Relaxed structures from a DFT study of interstitial Zn near the interface of amorphous HfO2 on amorphous InGaZn4O7

They can include metastable forms and reference structures, such as a clean host or a free molecule. Learned potentials proposed many of the starting structures, and made any amorphous part.

A periodic cell (Ga11Hf40In11O157Zn45, charge +2), relaxed in r2SCAN:
264
Lattice="11 0 0 0 11 0 0 0 26.5684" pbc="T T T"
O 4.442 8.451 0.122
O 2.907 6.305 0.589
O 0.164 7.266 0.576
O 9.646 9.489 0.934
In 1.23 2.558 0.951
Zn 7.249 7.021 0.993
O 6.741 8.889 1.032
Zn 0.078 10.762 1.006
O 1.896 9.968 1.097
Zn 5.718 1.708 1.284
O 6.107 5.466 1.283
Zn 2.752 8.257 1.283
Zn 9.704 5.108 1.42
O 5.095 10.887 1.506
O 0.781 4.544 1.563
In 7.923 10.463 1.677
Zn 4.369 5.995 1.943
Zn 3.239 0.027 2.082
O 10.735 1.464 2.105
Zn 10.197 7.976 2.186
O 8.731 6.65 2.308
O 2.524 1.842 2.427
O 7.649 1.324 2.525
O 5.325 3.149 2.47
Zn 5.425 9.084 2.588
O 8.84 3.97 2.747
Zn 6.804 4.312 2.718
O 4.075 7.767 2.825
Ga 9.185 2.18 2.931
Zn 1.469 5.172 3.218
O 3.424 5.366 3.585
O 6.959 9.838 3.649
In 3.701 3.163 3.708
O 0.086 6.454 3.749
Zn 0.936 1.824 3.76
O 10.169 9.118 3.933
O 3.927 10.609 3.954
In 8.974 5.731 4.226
Zn 5.761 0.28 4.311
O 1.696 3.497 4.439
O 9.94 1.829 4.626
O 7.023 4.893 4.592
Ga 3.537 7.017 4.605
O 2.131 8.374 4.568
Ga 0.361 7.934 4.8
Zn 10.197 10.884 4.799
Zn 8.124 8.951 4.881
O 5.015 2.08 5.008
O 1.242 0.282 5.107
Ga 2.729 10.03 5.164
Zn 6.349 3.372 5.518
O 8.227 7.211 5.647
O 5.019 7.409 5.638
Zn 1.013 4.712 5.895
O 9.99 4.961 5.913
Zn 6.448 6.154 6.121
O 8.871 10.352 6.15
Zn 9.557 3.063 6.201
O 2.376 6.112 6.21
O 6.003 10.854 6.331
Ga 1.171 1.389 6.643
O 0.057 7.927 6.6
Zn 4.668 1.301 6.748
O 7.745 2.431 6.737
Zn 5.322 8.99 6.733
O 0.476 3.045 6.931
O 5.322 4.527 6.873
O 3.289 9.495 6.876
Ga 7.657 0.518 6.951
O 2.842 1.13 7.366
In 9.431 6.599 7.372
Zn 3.668 5.309 7.477
Zn 10.299 9.582 7.477
Zn 1.97 7.686 7.553
O 0 0.409 7.677
O 7.59 5.557 7.951
O 6.329 8.355 8.316
In 6.543 3.683 8.44
O 5.215 2.028 8.477
Ga 2.66 10.487 8.459
Zn 0.645 3.917 8.736
O 10.686 5.594 8.736
O 1.35 9.184 8.749
O 7.678 0.29 8.752
O 3.445 6.939 8.825
O 9.378 8.397 8.764
O 2.61 4.175 8.872
Zn 3.311 2.383 9.204
Ga 0.221 0.968 9.437
Zn 4.634 8.372 9.439
Zn 5.725 0.581 9.645
In 6.743 6.485 9.62
O 4.177 10.264 9.584
O 2.031 0.812 9.804
O 10.672 2.64 9.824
In 7.697 9.37 9.805
O 5.338 4.922 10.012
Zn 8.264 1.382 10.431
O 7.364 3.15 10.402
In 3.281 5.542 10.442
In 10.95 8.979 10.361
O 10.09 10.91 10.371
Ga 10.299 5.944 10.475
O 6.06 8.037 10.842
O 8.442 6.142 10.874
O 4.09 2.11 11.019
O 0.581 7.133 11.043
O 6.9 0.014 11.097
Zn 5.578 3.381 11.368
In 3.327 0.01 11.525
O 8.948 8.895 11.502
Zn 8.431 4.288 11.636
O 10.432 4.582 11.729
Zn 10.785 2.657 11.786
O 1.584 9.812 11.893
O 2.307 4.608 12.072
O 3.73 6.919 12.068
Zn 2.09 7.98 12.167
Zn 9.407 10.663 12.247
O 9.091 1.631 12.288
Zn 2.766 2.685 12.402
Zn 8.318 7.409 12.549
Ga 5.178 7.976 12.575
O 4.713 9.765 12.576
Zn 6.382 10.805 12.948
O 1.037 1.846 12.976
Zn 0.585 5.464 13.073
O 5.157 4.032 13.161
O 3.728 0.974 13.445
O 6.561 7.039 13.4
O 8.199 4.126 13.561
Zn 3.502 5.142 13.605
Zn 1.049 10.901 13.695
O 6.558 1.636 13.782
O 1.411 7.135 13.76
Ga 8.288 2.296 13.868
O 9.573 6.686 13.869
O 10.226 9.997 13.862
Zn 6.499 5.101 13.971
Zn 10.767 8.147 14.314
O 7.184 9.599 14.266
O 2.977 3.236 14.404
O 10.96 4.291 14.635
Zn 4.088 10.285 14.589
Hf 4.827 2.255 14.677
O 4.537 8.224 14.701
O 2.196 9.746 14.863
Hf 1.165 2.72 14.997
O 9.344 1.546 15.176
Hf 9.305 5.278 15.33
O 3.137 5.779 15.43
Hf 2.594 7.734 15.4
Hf 8.762 10.342 15.359
Hf 6.53 7.858 15.505
O 1.008 0.884 15.613
O 7.288 5.909 15.601
O 4.776 0.696 16.008
O 5.148 3.784 16.04
O 0.662 7.949 16.139
O 8.484 8.361 16.103
O 8.233 3.777 16.234
O 7.547 0.488 16.519
O 10.271 10.011 16.604
O 1.869 3.332 16.827
Hf 1.332 10.289 16.855
O 5.406 6.566 17.006
O 5.894 9.11 16.992
Hf 3.429 4.65 17.101
O 9.827 6.033 17.12
Hf 8.766 2.071 17.209
O 2.917 8.773 17.176
Hf 6.636 4.736 17.367
Hf 10.109 8.041 17.437
Hf 5.863 0.072 17.642
O 1.977 0.684 18.102
O 10.279 3.518 18.101
Hf 4.497 7.932 18.166
O 10.191 1.028 18.277
O 7.282 2.881 18.327
O 3.005 6.221 18.328
Hf 0.938 2.293 18.527
O 4.924 4.274 18.504
O 0.36 9.377 18.625
O 7.723 5.851 18.775
O 8.788 8.675 18.918
O 7.539 0.29 18.977
O 4.74 9.881 18.952
O 5.108 1.484 19.192
Hf 9.615 5.118 19.202
O 2.339 3.768 19.259
O 0.305 6.793 19.31
Hf 9.405 10.616 19.569
O 5.658 7.414 19.8
Hf 4.226 3.206 20.064
Hf 1.868 5.665 20.068
Hf 7.697 7.633 20.234
Hf 7.252 1.985 20.261
Hf 1.12 8.785 20.343
O 8.652 3.659 20.42
O 0.637 1.958 20.532
O 2.431 10.316 20.643
Hf 4.4 10.949 20.561
O 2.78 7.56 20.65
O 9.024 1.154 20.826
O 10.948 4.648 20.79
O 9.046 6.422 20.961
O 5.931 3.355 21.126
O 10.924 10.326 21.053
O 3.611 4.975 21.183
O 3.412 1.645 21.266
O 8.409 9.528 21.306
O 6.234 0.506 21.389
Hf 10.026 2.781 21.592
Hf 4.744 7.334 21.639
Hf 1.617 0.756 21.886
O 4.803 9.424 21.863
O 0.085 7.989 22.047
O 6.773 7.94 22.115
O 1.443 5.912 22.287
Hf 10.254 5.944 22.517
O 5.782 5.836 22.604
Hf 6.714 10.005 22.622
O 7.976 2.529 22.765
O 1.679 3.093 22.832
Hf 9.989 9.801 22.857
O 10.81 1.065 22.96
Hf 6.539 4.013 22.971
Hf 2.884 4.548 23.043
O 1.644 9.796 23.139
O 10.377 3.946 23.341
O 8.253 5.397 23.421
O 3.701 7.381 23.373
Hf 1.687 7.721 23.419
O 4.566 3.427 23.582
O 8.367 10.785 23.639
O 9.027 8.058 23.659
O 2.324 1.091 23.999
Hf 7.165 7.053 24.026
O 5.866 0.643 24.113
Hf 0.466 2.357 24.439
O 0.121 6.708 24.474
O 6.207 8.908 24.468
Hf 4.256 1.666 24.631
Hf 7.859 1.451 24.661
O 2.511 5.657 24.712
O 10.763 9.674 24.848
Zn 8.966 4.177 24.891
O 7.036 3.418 25
O 5.668 6.039 25.207
Hf 1.874 10.371 25.18
O 9.589 2.2 25.269
O 2.198 8.338 25.291
Hf 3.949 7.023 25.431
O 3.821 10.855 25.615
O 1.507 3.557 25.728
Hf 9.931 8.025 25.651
O 8.148 7.158 25.861
O 0.857 0.931 26.122
Hf 5.627 9.999 26.102
Zn 5.759 4.298 26.236
O 10.075 4.969 26.175
Hf 1.048 5.592 26.216
O 4.739 2.577 26.306
O 7.214 0.422 26.389

A periodic cell (Ga11Hf40In11O157Zn45, charge +2), relaxed in HSE06:
264
Lattice="11 0 0 0 11 0 0 0 26.5684" pbc="T T T"
O 4.451 8.434 0.113
O 2.909 6.299 0.577
O 0.159 7.258 0.575
In 1.252 2.558 0.938
O 9.649 9.495 0.949
Zn 7.258 7.007 0.99
O 6.742 8.878 1.044
Zn 0.084 10.768 0.991
O 1.904 9.968 1.071
Zn 5.729 1.698 1.288
O 6.102 5.457 1.28
Zn 2.763 8.256 1.271
Zn 9.723 5.109 1.425
O 0.796 4.536 1.548
O 5.095 10.877 1.491
In 7.917 10.453 1.661
Zn 4.368 6.005 1.943
Zn 3.241 0.033 2.071
O 10.764 1.478 2.089
Zn 10.185 7.978 2.19
O 8.736 6.641 2.318
O 7.694 1.325 2.446
O 2.539 1.853 2.407
O 5.338 3.129 2.487
Zn 5.424 9.085 2.592
O 8.848 3.968 2.742
Zn 6.806 4.308 2.717
O 4.066 7.769 2.829
Ga 9.206 2.182 2.899
Zn 1.478 5.164 3.205
O 3.432 5.356 3.574
O 6.955 9.854 3.65
In 3.71 3.158 3.701
Zn 0.948 1.82 3.75
O 0.085 6.43 3.769
O 10.173 9.102 3.949
O 3.899 10.602 3.954
In 8.969 5.719 4.228
Zn 5.717 0.238 4.368
O 1.71 3.489 4.42
O 9.936 1.82 4.596
O 7.028 4.879 4.592
Ga 3.525 7.002 4.611
O 2.121 8.365 4.577
Ga 0.358 7.912 4.812
Zn 10.193 10.883 4.796
Zn 8.122 8.947 4.874
O 4.999 2.085 5.021
O 1.238 0.284 5.106
Ga 2.712 10.019 5.168
Zn 6.35 3.364 5.539
O 8.229 7.201 5.643
O 5.003 7.403 5.642
Zn 1.001 4.695 5.871
O 9.973 4.947 5.911
Zn 6.437 6.148 6.102
O 8.854 10.361 6.14
Zn 9.553 3.041 6.184
O 2.366 6.094 6.169
O 5.973 10.837 6.366
Ga 1.175 1.375 6.648
O 0.047 7.922 6.611
O 7.74 2.411 6.736
Zn 4.662 1.318 6.768
Zn 5.253 8.945 6.829
O 0.477 3.03 6.92
O 5.326 4.524 6.89
O 3.252 9.496 6.885
Ga 7.631 0.509 6.953
O 2.838 1.116 7.37
In 9.42 6.583 7.365
Zn 3.663 5.333 7.463
Zn 10.257 9.581 7.457
Zn 1.967 7.695 7.558
O 0.005 0.395 7.675
O 7.585 5.565 7.973
O 6.241 8.34 8.407
O 5.213 2.046 8.501
In 6.523 3.712 8.466
Ga 2.658 10.484 8.485
O 7.656 0.269 8.749
Zn 0.633 3.924 8.723
O 10.675 5.605 8.732
O 3.432 6.919 8.755
O 9.336 8.405 8.752
O 1.347 9.19 8.783
O 2.596 4.184 8.903
Zn 3.304 2.393 9.214
Ga 0.229 0.969 9.427
Zn 5.725 0.552 9.616
In 6.748 6.522 9.623
O 4.163 10.262 9.627
Zn 4.556 8.323 9.674
O 2.033 0.831 9.797
O 10.675 2.637 9.814
In 7.677 9.381 9.834
O 5.348 4.966 10.041
In 10.887 8.987 10.31
Zn 8.256 1.395 10.431
O 7.354 3.166 10.409
In 3.288 5.58 10.417
O 10.086 10.932 10.359
Ga 10.298 5.964 10.467
O 8.452 6.138 10.867
O 6.232 8.078 10.921
O 4.056 2.155 11.044
O 0.539 7.183 11.035
O 6.907 0.05 11.097
Zn 5.561 3.402 11.379
In 3.337 0.055 11.546
O 8.979 8.917 11.497
Zn 8.461 4.296 11.625
O 3.754 7.35 11.562
O 10.484 4.603 11.712
Zn 10.777 2.663 11.771
O 1.58 9.93 11.941
Zn 2.047 8.068 12.106
O 2.441 4.749 12.156
Zn 9.45 10.678 12.244
O 9.096 1.647 12.294
Zn 2.765 2.746 12.423
Zn 8.299 7.425 12.522
Ga 5.183 8.039 12.58
O 4.745 9.836 12.612
O 1.044 1.919 12.984
Zn 6.416 10.843 12.952
Zn 0.612 5.496 13.069
O 5.171 4.028 13.206
O 6.538 7.036 13.398
O 3.741 1.016 13.457
O 8.225 4.136 13.552
O 1.469 7.177 13.713
Zn 1.065 10.918 13.706
O 6.582 1.651 13.82
Zn 3.517 5.021 13.805
Ga 8.305 2.312 13.874
O 9.571 6.705 13.864
O 10.226 10.015 13.877
Zn 6.536 5.111 13.957
Zn 10.777 8.155 14.285
O 7.197 9.599 14.267
O 2.964 3.207 14.457
O 10.973 4.327 14.637
O 4.519 8.161 14.62
Zn 4.089 10.305 14.58
Hf 4.839 2.248 14.701
O 2.224 9.764 14.899
Hf 1.129 2.718 15.011
O 9.356 1.572 15.187
Hf 9.312 5.298 15.332
Hf 2.591 7.74 15.392
Hf 8.766 10.343 15.369
O 3.088 5.78 15.525
Hf 6.537 7.859 15.488
O 0.994 0.875 15.601
O 7.297 5.917 15.6
O 4.79 0.693 16.014
O 5.113 3.792 16.072
O 0.652 7.955 16.107
O 8.484 8.367 16.105
O 8.233 3.796 16.238
O 7.561 0.494 16.526
O 10.271 10.011 16.613
O 1.831 3.319 16.838
O 5.867 9.117 16.948
Hf 1.332 10.286 16.854
O 5.43 6.576 17.003
O 9.838 6.04 17.129
Hf 8.773 2.088 17.21
Hf 3.399 4.622 17.183
O 2.919 8.744 17.177
Hf 6.629 4.739 17.365
Hf 10.111 8.048 17.43
Hf 5.877 0.068 17.642
O 1.97 0.684 18.092
O 10.273 3.514 18.097
Hf 4.512 7.928 18.157
O 10.186 1.03 18.282
O 7.28 2.873 18.32
O 3.034 6.224 18.386
Hf 0.928 2.283 18.531
O 4.935 4.269 18.53
O 0.37 9.364 18.616
O 7.726 5.844 18.779
O 8.796 8.665 18.918
O 4.76 9.871 18.945
O 7.54 0.277 18.981
O 5.111 1.472 19.193
O 2.363 3.772 19.223
Hf 9.608 5.107 19.21
O 0.336 6.802 19.34
Hf 9.402 10.608 19.572
O 5.665 7.421 19.805
Hf 4.233 3.192 20.082
Hf 1.876 5.66 20.095
Hf 7.706 7.626 20.237
Hf 7.254 1.973 20.255
Hf 1.118 8.766 20.341
O 8.659 3.644 20.411
O 0.644 1.953 20.535
O 2.438 10.3 20.645
Hf 4.406 10.936 20.555
O 2.768 7.546 20.712
O 9.025 1.146 20.821
O 10.95 4.636 20.783
O 9.053 6.409 20.956
O 10.927 10.309 21.047
O 5.939 3.338 21.131
O 3.594 4.927 21.2
O 3.416 1.626 21.26
O 8.418 9.517 21.3
O 6.236 0.493 21.377
Hf 10.025 2.767 21.592
Hf 4.758 7.344 21.648
Hf 1.621 0.74 21.884
O 4.815 9.421 21.865
O 0.09 7.972 22.048
O 6.784 7.939 22.115
O 1.439 5.885 22.298
Hf 10.258 5.931 22.516
O 5.796 5.834 22.593
Hf 6.728 10.004 22.618
O 7.983 2.527 22.758
O 1.681 3.063 22.839
Hf 10.005 9.786 22.86
O 10.818 1.054 22.951
Hf 6.547 4.011 22.97
Hf 2.876 4.522 23.058
O 1.623 9.782 23.136
O 10.382 3.937 23.33
O 8.26 5.395 23.419
O 3.711 7.366 23.375
Hf 1.698 7.704 23.406
O 4.569 3.422 23.586
O 8.381 10.778 23.625
O 9.035 8.057 23.661
O 2.338 1.067 23.991
Hf 7.173 7.051 24.026
O 5.882 0.649 24.087
Hf 0.471 2.335 24.438
O 0.128 6.707 24.468
O 6.22 8.906 24.458
Hf 7.862 1.438 24.649
Hf 4.271 1.651 24.625
O 2.51 5.655 24.709
Zn 8.98 4.164 24.885
O 10.768 9.668 24.859
O 7.047 3.409 24.987
O 5.674 6.035 25.197
Hf 1.885 10.357 25.176
O 9.593 2.188 25.256
O 2.211 8.328 25.272
Hf 3.95 7.01 25.426
Hf 9.939 8.016 25.646
O 3.84 10.841 25.592
O 1.505 3.552 25.717
O 8.152 7.16 25.857
O 0.875 0.932 26.109
Hf 5.635 9.979 26.105
Zn 5.767 4.291 26.224
O 10.078 4.97 26.173
Hf 1.047 5.587 26.214
O 4.759 2.559 26.297
O 7.222 0.387 26.36

A periodic cell (Ga11Hf40In11O157Zn45, charge +1, net moment 1 μB), relaxed in HSE06:
264
Lattice="11 0 0 0 11 0 0 0 26.5684" pbc="T T T"
O 4.459 8.423 0.1
O 2.913 6.29 0.569
O 0.165 7.256 0.562
In 1.249 2.558 0.942
O 9.658 9.48 0.933
Zn 7.256 7.01 0.993
O 1.915 9.966 1.043
Zn 0.088 10.764 0.999
O 6.737 8.877 1.051
Zn 5.734 1.703 1.32
O 6.101 5.458 1.266
Zn 2.781 8.255 1.279
Zn 9.717 5.105 1.417
O 0.793 4.541 1.537
O 5.093 10.882 1.468
In 7.931 10.444 1.659
Zn 4.369 5.994 1.948
Zn 3.243 0.037 2.07
O 10.753 1.476 2.074
Zn 10.197 7.963 2.195
O 8.733 6.64 2.302
O 7.679 1.341 2.387
O 2.532 1.848 2.408
O 5.314 3.152 2.479
Zn 5.422 9.099 2.614
O 8.838 3.97 2.728
Zn 6.797 4.313 2.717
O 4.071 7.769 2.815
Ga 9.191 2.183 2.885
Zn 1.464 5.173 3.205
O 3.422 5.362 3.571
O 6.964 9.876 3.643
In 3.699 3.164 3.716
O 0.076 6.457 3.739
Zn 0.933 1.824 3.752
O 10.17 9.111 3.936
O 3.914 10.581 3.939
In 8.964 5.726 4.223
Zn 5.721 0.248 4.383
O 1.688 3.501 4.406
O 9.92 1.824 4.58
O 7.023 4.887 4.584
Ga 3.52 7.001 4.613
O 2.122 8.369 4.561
Ga 0.357 7.924 4.806
Zn 10.191 10.888 4.787
Zn 8.125 8.953 4.87
O 5.001 2.084 5.019
O 1.242 0.288 5.1
Ga 2.716 10.02 5.163
Zn 6.351 3.371 5.541
O 8.227 7.207 5.637
O 5.009 7.415 5.623
Zn 1.006 4.697 5.874
O 9.982 4.955 5.901
Zn 6.435 6.154 6.101
O 8.856 10.364 6.137
Zn 9.554 3.048 6.177
O 2.372 6.1 6.168
O 5.974 10.839 6.373
Ga 1.18 1.373 6.648
O 0.052 7.927 6.606
O 7.742 2.418 6.742
Zn 4.666 1.329 6.774
Zn 5.259 8.947 6.82
O 0.476 3.029 6.92
O 5.33 4.529 6.891
O 3.25 9.491 6.882
Ga 7.635 0.515 6.951
O 2.842 1.113 7.376
In 9.425 6.583 7.361
Zn 10.251 9.584 7.442
Zn 3.662 5.325 7.466
Zn 1.975 7.698 7.555
O 0.017 0.387 7.681
O 7.596 5.566 7.969
O 6.247 8.339 8.402
O 5.213 2.048 8.513
In 6.548 3.701 8.457
Ga 2.663 10.482 8.486
O 7.663 0.27 8.75
Zn 0.633 3.923 8.72
O 10.682 5.609 8.739
O 3.438 6.916 8.76
O 9.343 8.41 8.752
O 1.365 9.179 8.801
O 2.596 4.183 8.91
Zn 3.307 2.393 9.218
Ga 0.237 0.968 9.429
Zn 5.734 0.544 9.607
In 6.745 6.512 9.617
O 4.169 10.259 9.632
Zn 4.561 8.321 9.651
O 2.04 0.829 9.805
O 10.676 2.635 9.819
In 7.674 9.376 9.827
O 5.348 4.962 10.056
In 10.877 8.978 10.293
Zn 8.262 1.394 10.426
O 7.361 3.163 10.425
In 3.293 5.577 10.421
O 10.096 10.932 10.369
Ga 10.297 5.96 10.472
O 8.451 6.138 10.877
O 6.223 8.075 10.917
O 6.912 0.049 11.099
O 4.05 2.158 11.06
O 0.525 7.186 11.06
Zn 5.562 3.4 11.376
In 3.346 0.057 11.546
O 8.972 8.918 11.5
Zn 8.461 4.295 11.628
O 3.745 7.337 11.587
O 10.482 4.602 11.723
Zn 10.777 2.661 11.771
O 1.592 9.941 11.966
Zn 2.042 8.075 12.105
O 2.435 4.752 12.171
Zn 9.452 10.674 12.242
O 9.1 1.643 12.304
Zn 2.759 2.751 12.426
Zn 8.296 7.423 12.517
Ga 5.185 8.039 12.565
O 4.749 9.835 12.625
Zn 6.421 10.841 12.949
O 1.041 1.926 12.997
Zn 0.63 5.495 13.063
O 5.175 4.023 13.218
O 6.531 7.042 13.404
O 3.744 1.014 13.473
O 8.231 4.139 13.565
O 1.466 7.185 13.722
Zn 1.069 10.921 13.708
O 6.586 1.646 13.832
Zn 3.524 5.023 13.808
Ga 8.307 2.312 13.874
O 9.558 6.713 13.876
O 10.225 10.019 13.884
Zn 6.539 5.115 13.954
Zn 10.776 8.158 14.28
O 7.191 9.601 14.277
O 2.966 3.21 14.466
O 10.979 4.336 14.646
O 4.516 8.169 14.645
Zn 4.093 10.303 14.584
Hf 4.84 2.248 14.702
O 2.225 9.772 14.917
Hf 1.129 2.723 15.014
O 9.354 1.579 15.196
Hf 9.311 5.299 15.329
Hf 2.589 7.745 15.395
Hf 8.764 10.347 15.369
O 3.089 5.783 15.531
Hf 6.533 7.861 15.488
O 0.988 0.881 15.612
O 7.294 5.919 15.604
O 4.793 0.697 16.025
O 5.114 3.792 16.082
O 0.649 7.968 16.112
O 8.48 8.372 16.109
O 8.233 3.801 16.25
O 7.561 0.497 16.53
O 10.262 10.019 16.62
O 1.835 3.321 16.844
Hf 1.326 10.287 16.856
O 5.429 6.573 17.01
O 5.868 9.116 16.956
O 9.837 6.043 17.131
Hf 8.774 2.09 17.214
Hf 3.403 4.622 17.183
O 2.91 8.74 17.191
Hf 6.629 4.74 17.367
Hf 10.103 8.051 17.427
Hf 5.878 0.068 17.646
O 1.972 0.681 18.096
O 10.277 3.515 18.096
Hf 4.511 7.928 18.158
O 10.188 1.033 18.285
O 7.279 2.872 18.327
O 3.035 6.22 18.39
Hf 0.931 2.282 18.531
O 4.936 4.27 18.537
O 0.357 9.368 18.622
O 7.728 5.845 18.784
O 8.79 8.663 18.916
O 4.76 9.869 18.948
O 7.544 0.278 18.984
O 5.109 1.47 19.194
O 2.366 3.767 19.228
Hf 9.612 5.107 19.209
O 0.343 6.804 19.344
Hf 9.407 10.605 19.57
O 5.665 7.419 19.804
Hf 4.236 3.188 20.083
Hf 1.877 5.655 20.098
Hf 7.707 7.62 20.235
Hf 7.261 1.972 20.262
Hf 1.119 8.761 20.339
O 8.666 3.643 20.408
O 0.65 1.949 20.534
O 2.44 10.297 20.643
Hf 4.407 10.933 20.557
O 2.77 7.544 20.714
O 9.034 1.145 20.82
O 10.957 4.633 20.776
O 9.059 6.409 20.956
O 10.931 10.306 21.047
O 5.94 3.335 21.132
O 3.595 4.924 21.202
O 3.42 1.622 21.265
O 8.421 9.512 21.295
O 6.239 0.488 21.372
Hf 10.033 2.768 21.591
Hf 4.759 7.339 21.646
Hf 1.624 0.736 21.887
O 4.816 9.418 21.865
O 0.096 7.971 22.044
O 6.785 7.937 22.111
O 1.439 5.881 22.296
Hf 10.256 5.935 22.524
O 5.803 5.829 22.579
Hf 6.732 9.999 22.614
O 7.984 2.527 22.744
O 1.678 3.056 22.834
O 10.82 1.051 22.948
Hf 10.01 9.78 22.857
Hf 6.549 4.008 22.972
Hf 2.873 4.514 23.057
O 1.633 9.779 23.134
O 10.385 3.938 23.326
O 8.261 5.392 23.418
O 3.716 7.357 23.373
Hf 1.704 7.702 23.403
O 4.568 3.421 23.585
O 8.387 10.776 23.612
O 9.04 8.046 23.652
O 2.339 1.065 23.992
Hf 7.173 7.05 24.023
O 5.889 0.656 24.069
Hf 0.476 2.325 24.441
O 6.23 8.908 24.45
O 0.129 6.706 24.46
Hf 7.865 1.427 24.649
Hf 4.278 1.644 24.623
O 2.507 5.648 24.703
O 10.772 9.66 24.848
Zn 8.983 4.155 24.881
O 7.053 3.401 24.982
O 9.595 2.185 25.249
O 5.676 6.022 25.181
Hf 1.894 10.351 25.183
O 2.215 8.319 25.268
Hf 3.951 6.996 25.426
Hf 9.939 8.017 25.65
O 3.851 10.828 25.572
O 1.505 3.546 25.714
O 8.149 7.166 25.852
O 0.875 0.927 26.103
Hf 5.644 9.97 26.111
Zn 5.775 4.28 26.229
O 10.076 4.973 26.164
Hf 1.046 5.585 26.212
O 7.254 0.347 26.329
O 4.776 2.543 26.293
